[EV93] GeAsSe (C2/m) (remark: doubtful): electron effective mass m* = 0.19 m_e
[rev-vdW-DF2] In2Al2Ga2Te5Se (Cm): electron effective mass m* = 0.16 m_e
[TASK] ZrPt2S2Se4 (Cm) (remark: doubtful): electron effective mass m* = 0.87 m_e
[PBEsol] Cs2K3CuBi2 (R3m): electron effective mass m* = 0.14 m_e
[HSE06+D3(BJ)] MoReS4 (Pm), atomically thin sheet, layer count 1: electron effective mass m* = 1.14 m_e
[EV93] Au3TaSe4 (P-43m): electron effective mass m* = 0.23 m_e
[PBEsol] Ag2HgSiS3Se (Cm): electron effective mass m* = 0.12 m_e
[HSE12] Cd3HgS2Se2 (R3m): electron effective mass m* = 0.12 m_e